Ag1 Cu1 N2 O2 Sn2 (Pm); r²SCAN; mean distance from the Sn site to its 4 nearest neighbours: 2.004 Å
S4 Sn1 Sr2 (P21/m); r²SCAN; mean distance from the Sn site to its 4 nearest neighbours: 2.381 Å
C1 Cl1 O2 Sn1 (C2/m); r²SCAN; mean distance from the Sn site to its 4 nearest neighbours: 2.536 Å
MgSnN2 (Cm); r²SCAN; mean distance from the Sn site to its 4 nearest neighbours: 2.081 Å
Cu2 O2 Sn1 (C2/c); r²SCAN; mean distance from the Sn site to its 4 nearest neighbours: 2.239 Å
F2 K1 Mg2 Na1 O10 Sn4 (C2/m); r²SCAN; mean distance from the Sn site to its 4 nearest neighbours: 1.949 Å
MgSnO3 (C2/m); r²SCAN; mean distance from the Sn site to its 4 nearest neighbours: 2.024 Å